Computed values

An O self-interstitial in tetragonal rutile SnO2 (charge +1, spin 1/2, about C1 symmetry, nucleus: Sn with 7 O at 1.94 to 2.34 Å, 2.28 Å from the atom with the most spin) was studied in r2SCAN on HSE06 geometries (remark: the isotropic part lacks core polarization), where its isotropic ¹¹⁹Sn hyperfine coupling a equals -16.5 MHz and its axial ¹¹⁹Sn hyperfine coupling b (A∥ = a + 2b) equals 0.47 MHz.